Relaxed structures from a DFT study of SiHCl2 adsorbed on Si-terminated tetragonal MoSi2(112) precovered with 4.0 PF3 per nm²

They can include metastable forms and reference structures, such as a clean host or a free molecule. Learned potentials proposed many of the starting structures, and made any amorphous part.

A slab (Cl2F15HMo24P5Si61), relaxed in rev-vdW-DF2 with the first 48 atoms held:
108
Lattice="12.8556 0 0 -3.222 9.6417 0 0 0 25" pbc="T T F"
Si 3.178 3.18 6
Si 9.606 3.18 6
Si -0.039 6.394 6
Si 6.389 6.394 6
Si 3.172 9.608 6
Si 9.6 9.608 6
Si 5.609 2.397 6.673
Si 12.036 2.397 6.673
Si 2.392 5.611 6.673
Si 8.82 5.611 6.673
Si -0.825 8.825 6.673
Si 5.603 8.825 6.673
Mo 1.581 1.583 7.321
Mo 8.009 1.583 7.321
Mo 4.793 4.797 7.321
Mo 11.22 4.797 7.321
Mo 1.576 8.011 7.321
Mo 8.004 8.011 7.321
Si 3.982 0.769 7.968
Si 10.41 0.769 7.968
Si 0.765 3.983 7.968
Si 7.193 3.983 7.968
Si 3.977 7.197 7.968
Si 10.404 7.197 7.968
Si 3.196 3.199 8.641
Si 9.624 3.199 8.641
Si -0.02 6.413 8.641
Si 6.407 6.413 8.641
Si 3.191 9.627 8.641
Si 9.619 9.627 8.641
Mo 5.597 2.385 9.289
Mo 12.024 2.385 9.289
Mo 2.38 5.599 9.289
Mo 8.808 5.599 9.289
Mo -0.836 8.813 9.289
Mo 5.591 8.813 9.289
Si 1.57 1.571 9.937
Si 7.997 1.571 9.937
Si 4.781 4.785 9.937
Si 11.209 4.785 9.937
Si 1.564 7.999 9.937
Si 7.992 7.999 9.937
Si 4 0.787 10.609
Si 10.428 0.787 10.609
Si 0.784 4.001 10.609
Si 7.212 4.001 10.609
Si 3.995 7.215 10.609
Si 10.423 7.215 10.609
Mo 3.199 3.168 11.282
Mo 9.609 3.207 11.318
Mo 6.402 6.393 11.254
Mo 3.171 9.607 11.319
Mo 9.627 9.59 11.287
Mo -0.055 6.436 11.355
Si 2.397 5.595 11.845
Si 8.738 5.662 11.792
Si -0.872 8.92 11.788
Si 12.053 2.366 11.891
Si 5.605 8.82 11.939
Si 5.603 2.383 12.056
Si -1.519 4.728 12.563
Si 4.837 4.786 12.645
Si 1.733 7.977 12.605
Si 1.568 1.564 12.744
Si 7.988 1.568 12.706
Si 8.01 8.004 12.687
Mo 10.472 0.761 13.106
Mo 0.821 3.965 13.144
Mo 7.244 4.06 13.203
Mo 4.021 7.194 13.154
Mo 3.979 0.79 13.264
Mo 10.424 7.245 13.335
Si 3.175 3.127 13.833
Si 6.396 6.404 13.831
Si 6.366 0.064 13.941
Si 9.54 9.604 13.863
Si 9.61 2.859 13.987
Si 9.366 5.111 14
Si -0.011 6.069 14.025
Si -0.246 8.317 13.992
Si 2.777 5.404 14.344
Si -0.504 2.228 14.525
Si 6.021 8.695 14.53
P 6.836 3.851 15.509
P 3.818 0.891 15.611
Si 4.005 8.309 15.635
P 10.227 7.248 15.681
F 2.37 1.145 16.212
F 5.495 4.351 16.209
F 6.999 2.491 16.296
F 8.843 7.59 16.365
F 7.795 4.698 16.476
F 10.528 5.927 16.528
F 0.935 9.252 16.502
F 4.545 1.921 16.56
F -1.725 8.19 16.58
P 2.477 5.291 16.75
Si 11.868 2.378 16.862
Cl 9.832 2.134 17.2
F 2.055 3.871 17.262
F 1.293 6.153 17.305
H -0.651 3.728 17.394
F 3.584 5.619 17.805
Cl -0.056 0.974 18.048
P 6.476 7.21 18.5
F 7.824 7.629 19.237
F 6.238 5.833 19.265
F 5.478 8.105 19.358

A slab (Cl2F15HMo24P5Si61), relaxed in rev-vdW-DF2 with the first 48 atoms held:
108
Lattice="12.8556 0 0 -3.222 9.6417 0 0 0 25" pbc="T T F"
Si 3.178 3.18 6
Si 9.606 3.18 6
Si -0.039 6.394 6
Si 6.389 6.394 6
Si 3.172 9.608 6
Si 9.6 9.608 6
Si 5.609 2.397 6.673
Si 12.036 2.397 6.673
Si 2.392 5.611 6.673
Si 8.82 5.611 6.673
Si -0.825 8.825 6.673
Si 5.603 8.825 6.673
Mo 1.581 1.583 7.321
Mo 8.009 1.583 7.321
Mo 4.793 4.797 7.321
Mo 11.22 4.797 7.321
Mo 1.576 8.011 7.321
Mo 8.004 8.011 7.321
Si 3.982 0.769 7.968
Si 10.41 0.769 7.968
Si 0.765 3.983 7.968
Si 7.193 3.983 7.968
Si 3.977 7.197 7.968
Si 10.404 7.197 7.968
Si 3.196 3.199 8.641
Si 9.624 3.199 8.641
Si -0.02 6.413 8.641
Si 6.407 6.413 8.641
Si 3.191 9.627 8.641
Si 9.619 9.627 8.641
Mo 5.597 2.385 9.289
Mo 12.024 2.385 9.289
Mo 2.38 5.599 9.289
Mo 8.808 5.599 9.289
Mo -0.836 8.813 9.289
Mo 5.591 8.813 9.289
Si 1.57 1.571 9.937
Si 7.997 1.571 9.937
Si 4.781 4.785 9.937
Si 11.209 4.785 9.937
Si 1.564 7.999 9.937
Si 7.992 7.999 9.937
Si 4 0.787 10.609
Si 10.428 0.787 10.609
Si 0.784 4.001 10.609
Si 7.212 4.001 10.609
Si 3.995 7.215 10.609
Si 10.423 7.215 10.609
Mo 3.184 3.191 11.245
Mo -0.054 6.406 11.282
Mo 6.413 6.373 11.306
Mo 3.201 9.622 11.286
Mo 9.628 9.585 11.311
Mo 9.602 3.22 11.361
Si 5.513 2.463 11.799
Si 8.761 5.672 11.801
Si -0.789 2.369 11.892
Si 2.417 5.598 11.858
Si -0.829 8.829 11.89
Si 5.587 8.781 11.851
Si 8.16 1.485 12.511
Si -1.461 4.753 12.598
Si 1.605 7.982 12.595
Si 1.623 1.569 12.703
Si 8.039 7.992 12.73
Si 4.77 4.737 12.766
Mo 4.013 0.764 13.107
Mo 0.843 3.989 13.143
Mo 10.466 0.748 13.151
Mo 4.016 7.197 13.185
Mo 7.211 3.991 13.337
Mo -2.37 7.282 13.379
Si 6.251 1.632 13.872
Si 3.228 3.016 13.909
Si 0.086 6.288 13.863
Si 6.373 6.361 13.858
Si 9.6 9.639 13.871
Si 9.589 2.838 14.049
Si 9.43 5.104 13.993
Si 2.729 5.346 14.331
Si 5.87 8.656 14.37
Si -0.503 2.26 14.49
Si -0.236 8.634 14.485
Si 2.785 9.036 14.461
P 6.818 3.902 15.66
P 10.12 7.329 15.712
F 5.389 4.261 16.253
F 8.628 7.256 16.259
P 1.304 8.411 16.373
F 7.01 2.559 16.497
F 10.7 6.159 16.613
F 7.651 4.816 16.651
F -2.304 8.518 16.665
Si -0.704 2.839 16.772
P 5.879 8.588 16.763
H -0.248 4.243 16.966
F 4.458 0.136 17.171
F 2.564 7.724 17.153
F 0.294 7.562 17.31
Cl 10.181 2.779 17.446
F 7.165 9.182 17.416
F 4.802 9.518 17.406
F 5.7 7.284 17.602
Cl 0.467 1.648 17.984
P 2.866 4.504 18.12
F 3.52 3.12 18.554
F 3.952 5.459 18.781
F 1.77 4.611 19.265

A slab (Cl2F15HMo24P5Si61), relaxed in rev-vdW-DF2 with the first 48 atoms held:
108
Lattice="12.8556 0 0 -3.222 9.6417 0 0 0 25" pbc="T T F"
Si 3.178 3.18 6
Si 9.606 3.18 6
Si -0.039 6.394 6
Si 6.389 6.394 6
Si 3.172 9.608 6
Si 9.6 9.608 6
Si 5.609 2.397 6.673
Si 12.036 2.397 6.673
Si 2.392 5.611 6.673
Si 8.82 5.611 6.673
Si -0.825 8.825 6.673
Si 5.603 8.825 6.673
Mo 1.581 1.583 7.321
Mo 8.009 1.583 7.321
Mo 4.793 4.797 7.321
Mo 11.22 4.797 7.321
Mo 1.576 8.011 7.321
Mo 8.004 8.011 7.321
Si 3.982 0.769 7.968
Si 10.41 0.769 7.968
Si 0.765 3.983 7.968
Si 7.193 3.983 7.968
Si 3.977 7.197 7.968
Si 10.404 7.197 7.968
Si 3.196 3.199 8.641
Si 9.624 3.199 8.641
Si -0.02 6.413 8.641
Si 6.407 6.413 8.641
Si 3.191 9.627 8.641
Si 9.619 9.627 8.641
Mo 5.597 2.385 9.289
Mo 12.024 2.385 9.289
Mo 2.38 5.599 9.289
Mo 8.808 5.599 9.289
Mo -0.836 8.813 9.289
Mo 5.591 8.813 9.289
Si 1.57 1.571 9.937
Si 7.997 1.571 9.937
Si 4.781 4.785 9.937
Si 11.209 4.785 9.937
Si 1.564 7.999 9.937
Si 7.992 7.999 9.937
Si 4 0.787 10.609
Si 10.428 0.787 10.609
Si 0.784 4.001 10.609
Si 7.212 4.001 10.609
Si 3.995 7.215 10.609
Si 10.423 7.215 10.609
Mo 3.196 3.182 11.256
Mo -0.036 6.397 11.327
Mo 6.412 6.375 11.287
Mo 3.177 9.633 11.318
Mo 9.62 9.592 11.266
Mo 9.589 3.223 11.352
Si 5.53 2.441 11.794
Si 8.77 5.706 11.792
Si 12.043 2.37 11.874
Si 5.619 8.796 11.89
Si 2.392 5.612 11.952
Si -0.83 8.814 12.055
Si 8.127 1.515 12.571
Si -1.484 4.766 12.579
Si 1.608 1.562 12.669
Si 4.811 4.794 12.656
Si 1.553 7.998 12.721
Si 7.992 7.991 12.75
Mo 10.469 0.745 13.135
Mo 0.805 3.985 13.141
Mo 4.04 7.193 13.125
Mo 4.031 0.853 13.206
Mo 7.219 4.033 13.328
Mo 10.4 7.217 13.264
Si 3.171 3.185 13.823
Si 9.62 9.571 13.812
Si 6.333 6.377 13.861
Si 6.156 1.904 14.005
Si 9.653 2.848 14.027
Si 9.41 5.098 13.996
Si -0.074 6.485 13.962
Si 3.177 9.297 13.989
Si -0.413 2.194 14.395
Si 5.95 8.638 14.516
Si 2.91 5.453 14.583
P 3.627 0.697 15.521
Si 0.842 4.91 15.51
P 10.236 7.379 15.61
P 7.06 4.026 15.676
F 2.281 1.194 16.217
F 8.797 7.655 16.232
F 5.669 4.304 16.368
F 0.619 9.01 16.35
F 4.574 1.6 16.452
F 7.433 2.723 16.512
F 10.585 6.12 16.519
F -1.864 8.423 16.514
F 7.937 5.009 16.554
P -0.352 2.833 16.859
Si 5.642 8.804 16.872
F 11.117 3.519 17.181
Cl 3.651 9.261 17.251
F 12.122 1.357 17.367
H 9.677 0.257 17.465
Cl 6.032 7.072 17.918
F 0.468 3.157 18.187
P 3.578 3.746 18.782
F 3.285 2.254 19.257
F 5.094 3.824 19.271
F 2.918 4.5 20.016

A slab (Cl2F15HMo24P5Si61), relaxed in rev-vdW-DF2 with the first 48 atoms held:
108
Lattice="12.8556 0 0 -3.222 9.6417 0 0 0 25" pbc="T T F"
Si 3.178 3.18 6
Si 9.606 3.18 6
Si -0.039 6.394 6
Si 6.389 6.394 6
Si 3.172 9.608 6
Si 9.6 9.608 6
Si 5.609 2.397 6.673
Si 12.036 2.397 6.673
Si 2.392 5.611 6.673
Si 8.82 5.611 6.673
Si -0.825 8.825 6.673
Si 5.603 8.825 6.673
Mo 1.581 1.583 7.321
Mo 8.009 1.583 7.321
Mo 4.793 4.797 7.321
Mo 11.22 4.797 7.321
Mo 1.576 8.011 7.321
Mo 8.004 8.011 7.321
Si 3.982 0.769 7.968
Si 10.41 0.769 7.968
Si 0.765 3.983 7.968
Si 7.193 3.983 7.968
Si 3.977 7.197 7.968
Si 10.404 7.197 7.968
Si 3.196 3.199 8.641
Si 9.624 3.199 8.641
Si -0.02 6.413 8.641
Si 6.407 6.413 8.641
Si 3.191 9.627 8.641
Si 9.619 9.627 8.641
Mo 5.597 2.385 9.289
Mo 12.024 2.385 9.289
Mo 2.38 5.599 9.289
Mo 8.808 5.599 9.289
Mo -0.836 8.813 9.289
Mo 5.591 8.813 9.289
Si 1.57 1.571 9.937
Si 7.997 1.571 9.937
Si 4.781 4.785 9.937
Si 11.209 4.785 9.937
Si 1.564 7.999 9.937
Si 7.992 7.999 9.937
Si 4 0.787 10.609
Si 10.428 0.787 10.609
Si 0.784 4.001 10.609
Si 7.212 4.001 10.609
Si 3.995 7.215 10.609
Si 10.423 7.215 10.609
Mo 3.163 3.192 11.317
Mo 9.625 3.16 11.313
Mo -0.015 6.373 11.323
Mo 6.402 6.41 11.286
Mo 3.189 9.615 11.277
Mo 12.806 0.001 11.377
Si 5.606 2.392 11.844
Si 11.972 2.457 11.788
Si 2.374 5.634 11.847
Si 8.824 5.598 11.829
Si -0.821 8.799 11.854
Si 5.595 8.816 11.888
Si 1.739 1.532 12.572
Si 4.873 4.773 12.608
Si 8.016 1.552 12.677
Si 11.242 4.764 12.723
Si 1.631 8 12.655
Si 7.988 7.962 12.656
Mo 4.017 7.231 13.11
Mo 4.047 0.778 13.173
Mo 7.226 4.007 13.16
Mo 10.443 7.177 13.162
Mo 10.402 0.778 13.4
Mo 0.843 4.065 13.362
Si 3.276 3.039 13.925
Si 9.561 3.158 13.877
Si 6.427 6.328 13.882
Si -0.083 6.379 13.881
Si 3.205 9.506 13.888
Si -0.203 1.9 13.979
Si 9.554 9.268 14.033
Si 5.994 2.171 14.316
Si 3.034 5.364 14.252
Si 9.058 5.457 14.361
Si -0.459 8.643 14.396
Si 5.684 8.511 14.548
P 10.376 0.988 15.736
P 0.694 4.183 15.709
F -0.659 4.586 16.43
F 11.181 2.152 16.478
F 9.031 1.24 16.553
F 1.04 2.922 16.616
F 1.599 5.199 16.562
H 4.815 6.33 16.639
P 8.69 4.995 16.691
Si 4.88 7.823 16.701
P -1.148 8.399 16.676
F 7.771 9.484 16.655
Cl 2.885 8.468 16.936
P 5.225 2.112 17.097
F 7.69 3.84 17.068
F -2.152 7.273 17.128
F 1.323 0.013 17.238
F 4.698 3.603 17.248
F 3.857 1.374 17.428
F 7.973 6.195 17.406
F 9.808 4.697 17.748
F -0.071 8.21 17.799
F 5.913 1.978 18.517
Cl 5.733 8.282 18.535

A slab (F15Mo24P5Si60), relaxed in rev-vdW-DF2 with the first 48 atoms held:
104
Lattice="12.8556 0 0 -3.222 9.6417 0 0 0 25" pbc="T T F"
Si 3.178 3.18 6
Si 9.606 3.18 6
Si -0.039 6.394 6
Si 6.389 6.394 6
Si 3.172 9.608 6
Si 9.6 9.608 6
Si 5.609 2.397 6.673
Si 12.036 2.397 6.673
Si 2.392 5.611 6.673
Si 8.82 5.611 6.673
Si -0.825 8.825 6.673
Si 5.603 8.825 6.673
Mo 1.581 1.583 7.321
Mo 8.009 1.583 7.321
Mo 4.793 4.797 7.321
Mo 11.22 4.797 7.321
Mo 1.576 8.011 7.321
Mo 8.004 8.011 7.321
Si 3.982 0.769 7.968
Si 10.41 0.769 7.968
Si 0.765 3.983 7.968
Si 7.193 3.983 7.968
Si 3.977 7.197 7.968
Si 10.404 7.197 7.968
Si 3.196 3.199 8.641
Si 9.624 3.199 8.641
Si -0.02 6.413 8.641
Si 6.407 6.413 8.641
Si 3.191 9.627 8.641
Si 9.619 9.627 8.641
Mo 5.597 2.385 9.289
Mo 12.024 2.385 9.289
Mo 2.38 5.599 9.289
Mo 8.808 5.599 9.289
Mo -0.836 8.813 9.289
Mo 5.591 8.813 9.289
Si 1.57 1.571 9.937
Si 7.997 1.571 9.937
Si 4.781 4.785 9.937
Si 11.209 4.785 9.937
Si 1.564 7.999 9.937
Si 7.992 7.999 9.937
Si 4 0.787 10.609
Si 10.428 0.787 10.609
Si 0.784 4.001 10.609
Si 7.212 4.001 10.609
Si 3.995 7.215 10.609
Si 10.423 7.215 10.609
Mo 3.16 3.192 11.307
Mo 9.623 3.183 11.298
Mo -0.01 6.375 11.317
Mo 6.392 6.404 11.267
Mo 3.191 9.61 11.271
Mo 9.602 9.633 11.343
Si 11.962 2.426 11.8
Si 8.81 5.618 11.83
Si -0.815 8.808 11.831
Si 5.616 2.388 11.856
Si 2.383 5.63 11.865
Si 5.608 8.821 11.924
Si 1.703 1.544 12.601
Si 4.864 4.772 12.629
Si 8.011 1.545 12.711
Si 11.248 4.776 12.688
Si 1.627 8.004 12.68
Si 7.956 7.968 12.717
Mo 4.021 7.23 13.129
Mo 4.04 0.781 13.17
Mo 7.229 4.011 13.165
Mo -2.405 7.197 13.167
Mo 10.438 0.808 13.275
Mo 0.84 4.069 13.369
Si 3.273 3.053 13.902
Si 9.586 3.12 13.88
Si 6.446 6.339 13.867
Si -0.069 6.389 13.87
Si 3.221 9.541 13.875
Si -0.282 1.96 14.046
Si 9.584 9.335 13.98
Si 5.945 2.224 14.341
Si 3.019 5.382 14.311
Si 9.129 5.417 14.347
Si -0.53 8.665 14.35
Si 5.666 8.554 14.538
P 10.21 0.539 15.714
P 0.6 4.13 15.716
F 11.184 1.678 16.421
F -0.827 4.345 16.374
F 8.973 1.034 16.598
F 1.041 2.886 16.602
F 1.344 5.215 16.629
F 7.655 9.052 16.642
P 8.651 5.17 16.665
P -0.457 8.425 16.678
F 7.464 6.04 17.2
F 0.975 8.731 17.245
F 8.265 3.771 17.265
F 5.245 4.002 17.281
F 3.788 2.106 17.354
P 5.351 2.417 17.408
F -0.795 7.131 17.497
F -1.3 9.472 17.483
F 9.757 5.598 17.688
F 5.519 2.359 18.993
